a shorted capacitor of tetragonal (P4mm) BaTiO3 (001) between Co-ended CoAl(001) electrodes (16 cation planes thick, ending in TiO2 below and BaO above, CsCl-type CoAl strained to fit the film, abrupt single-domain model, polarized toward the top interface, planes counted from the interface that the polarization points away from) was studied in r²SCAN+rVV10 (remark: not checked against measurements), where its out-of-plane polar off-centering of cations relative to anions in cation plane 13 equals 0.10 Å, its out-of-plane polar off-centering of cations relative to anions in cation plane 14 equals 0.07 Å, its out-of-plane polar off-centering of cations relative to anions in cation plane 15 equals 0.12 Å and its out-of-plane polar off-centering of cations relative to anions in cation plane 16 equals -0.08 Å.
a shorted capacitor of tetragonal (P4mm) BaTiO3 (001) between Rh-ended RhAl(001) electrodes (16 cation planes thick, ending in TiO2 below and BaO above, CsCl-type RhAl strained to fit the film, abrupt single-domain model, polarized toward the top interface, planes counted from the interface that the polarization points away from) was studied in r²SCAN+rVV10 (remark: not checked against measurements; the electrode is strained by up to 5.7%), where its out-of-plane polar off-centering of cations relative to anions in cation plane 13 equals 0.14 Å, its out-of-plane polar off-centering of cations relative to anions in cation plane 14 equals 0.14 Å, its out-of-plane polar off-centering of cations relative to anions in cation plane 15 equals 0.14 Å and its out-of-plane polar off-centering of cations relative to anions in cation plane 16 equals 0.14 Å.
Within r²SCAN+rVV10, a shorted PbTiO₃-based FeCAP (P4mm phase, (001) orientation) with Pt(001) electrodes (17 cation planes thick, ending in PbO, at -2% biaxial strain, fcc Pt strained to fit the film, abrupt single-domain model, planes counted from the interface that the polarization points away from) (remark: not checked against measurements) is found to have an out-of-plane polar off-centering of cations relative to anions in cation plane 13 of 0.59 Å, an out-of-plane polar off-centering of cations relative to anions in cation plane 14 of 0.43 Å, an out-of-plane polar off-centering of cations relative to anions in cation plane 15 of 0.60 Å, an out-of-plane polar off-centering of cations relative to anions in cation plane 16 of 0.44 Å and an out-of-plane polar off-centering of cations relative to anions in cation plane 17 of 0.61 Å.
Within r²SCAN+rVV10, a P4mm KNbO₃(001) slab between two LaO-terminated LaNiO₃(001) electrodes held at the same potential (17 cation planes thick, ending in NbO2, cubic perovskite LaNiO3 strained to fit the film, abrupt single-domain model, planes counted from the interface that the polarization points away from) (remark: not checked against measurements) is found to have an out-of-plane polar off-centering of cations relative to anions in cation plane 13 of -0.05 Å, an out-of-plane polar off-centering of cations relative to anions in cation plane 14 of -0.05 Å, an out-of-plane polar off-centering of cations relative to anions in cation plane 15 of -0.10 Å, an out-of-plane polar off-centering of cations relative to anions in cation plane 16 of -0.09 Å and an out-of-plane polar off-centering of cations relative to anions in cation plane 17 of -0.17 Å.